Calculated properties

Formula & Case & Theory & Remark & Result \\
\hline
(101)-oriented α-cristobalite SiO2 with a single-silanol surface concentration of 4.9 × 10¹⁴ cm⁻² & C atom (in a molecule with no bond to the surface; bonded to 2 H, O and C; one of 4 alike) of intact adsorbed Si(OEt)4, surface coverage 0.61 nm⁻² & HSE06 ΔSCF on r²SCAN+rVV10 geometries & not checked against measurements & core-level C 1s binding-energy shift (relative to C bonded to 2 H, O and C in gaseous Si(OEt)4) 0.45 eV \\
Si(100)-(2×1):H,OH with one of each on every dimer and all OH along the same edge of the row & C atom (in C5H2F6O2; bonded to O and 2 C, and to Si of the surface) of reacted hexafluoroacetylacetone (enol) (inserted into a surface Si-Si bond), surface coverage 0.85 nm⁻² & PBEsol ΔSCF on r²SCAN+rVV10 geometries & not checked against measurements; other products may be lower & C 1s core-level shift vs. gas-phase hexafluoroacetylacetone (reference C bonded to O and 2 C, 1.31, 1.36 and 1.52 Å from its non-H neighbours) -2.99 eV \\
bare Ru(0001) surface & C atom (in C8H8O2Ru; bonded to H, 2 C and Ru; one of 4 alike) of reacted tricarbonyl(1,3-cyclohexadiene)ruthenium (split into C8H8O2Ru (on Ru) and CO (on Ru)), surface coverage 0.99 nm⁻² & PBEsol ΔSCF on r²SCAN+rVV10 geometries & not checked against measurements; other products may be lower; a charge-transfer final state, so the main line may lie higher & core-level C 1s binding-energy shift (relative to C bonded to H, 2 C and Ru in gaseous Ru(chd)(CO)3, 1.43, 1.51 and 2.22 Å from its heavy neighbours, after adding the adsorbate-free surface's work function) -1.00 eV \\
bare monoclinic HfO2(-111) & C atom (bonded to 3 H and Si; one of 3 alike) of intact adsorbed SiMe3Cl, coverage 0.76 per nm² & r²SCAN ΔSCF on r²SCAN+rVV10 geometries & not checked against measurements; at best metastable, as a reacted form is lower & C 1s binding energy shift relative to C bonded to 3 H and one Si in gas-phase SiMe3Cl 0.08 eV; initial-state part of the C 1s shift (relative to C bonded to 3 H and Si in gaseous SiMe3Cl) 0.92 eV; final-state (screening) part of the C 1s shift (relative to C bonded to 3 H and Si in gaseous SiMe3Cl) -0.84 eV \\
β-Si3N4 & C_Si–P_Si, charge -1, atom: C with 3 N at 1.51 to 1.53 Å and 1 Si at 1.95 Å, part of the defect & r²SCAN ΔSCF & such values missed their lab check & C 1s binding energy minus that of carbon substituting for silicon in charge state 0 -4.10 eV; C 1s BE shift due to initial-state effects, relative to the C-on-Si defect at q = 0 -4.09 eV; core-hole screening contribution to the C 1s binding-energy shift with respect to substitutional C_Si with charge 0 -0.01 eV \\
clean (110) surface of RuAl & C atom (bonded to 2 H and 2 C) of intact adsorbed EtCOOH, surface coverage 1.00 nm⁻² & RPBE ΔSCF on r²SCAN+rVV10 geometries & not checked against measurements & core-level C 1s binding-energy shift (relative to C bonded to 2 H and 2 C in gaseous EtCOOH, after adding the adsorbate-free surface's work function) -1.65 eV \\
bare TiN(100) & C atom (in C4F6; bonded to 2 F and 2 C; one of 2 alike) of reacted octafluorocyclobutane (split into C4F6 (on Ti) and 2 × F (on Ti)), coverage 0.86 per nm² & r²SCAN ΔSCF on r²SCAN+rVV10 geometries & not checked against measurements; other products may be lower & core-level C 1s binding-energy shift (relative to C bonded to 2 F and 2 C in gaseous C4F8, after adding the adsorbate-free surface's work function) -3.20 eV; initial-state part of the C 1s shift (relative to C bonded to 2 F and 2 C in gaseous C4F8, after adding the adsorbate-free surface's work function) -0.66 eV; final-state (screening) part of the C 1s shift (relative to C bonded to 2 F and 2 C in gaseous C4F8, after adding the adsorbate-free surface's work function) -2.54 eV \\
bare NiAl(110) & C atom (bonded to 3 H and Al; one of 2 alike) of intact adsorbed AlMe2Cl, coverage 1.08 per nm² & RPBE ΔSCF on r²SCAN+rVV10 geometries & not checked against measurements & C 1s XPS chemical shift vs. gas-phase Al(CH3)2Cl (its C bonded to 3 H and Al), corrected by adding the work function of the surface without the adsorbate -2.34 eV \\